{"formula": "triclinic Zn2Cu4Si2Te7Se", "sg": "P1, #1", "xc": "sX-LDA", "remark": "doubtful: it includes the strain energy of another functional's geometry", "energy of mixing ΔE_mix (reference states: Cu2ZnSiTe4 and Cu2ZnSiSe4, both in space group P1) [meV atom⁻¹]": 9.127}